When the (100) surface of Mg5Zn4 (I4/mmm) (4.4 Å film) is calculated with PET-MAD-S 1.6 (machine-learned potential), the surface energy is 0.86 J/m2. We ran PET-OMAD-S (machine-learned potential) on the (001) surface of KCN (Pmmn) (5.3 Å film) and found that its surface energy is 0.27 J/m2. We ran vdW-DF2 on a (100)-oriented surface of Nb2PdSi2 (#127) (slab thickness = 19.1 Å) (remark: doubtful: it includes the strain energy of another functional's geometry) and found that its surface energy is 1.82 J/m2. We ran hybrid DFT (HSE06) on the (001) surface of Rh2ZnIn5 (P42/m) (3.6 Å film) (remark: doubtful: it includes the strain energy of another functional's geometry) and found that its surface energy is 1.29 J/m2.